We ran DFT (r2SCAN) on the (100) surface of La17Sn6WO36 (P1) (remark: perhaps lowered by a distortion) and found that its surface energy is 0.60 J/m2.

We ran DFT (r2SCAN) on the (103) SrIrGe$_{3}$ surface (I4mm) and found that its surface energy is 1.08 J/m2.

We ran DFT (r2SCAN) on the (001) Mn$_{2}$Pd$_{3}$Sn surface (C2/m) and found that its surface energy is 1.27 J/m2.

We ran DFT (r2SCAN) on the (001) surface of Ba3AlAs3 (Cmce) and found that its surface energy is 0.36 J/m2.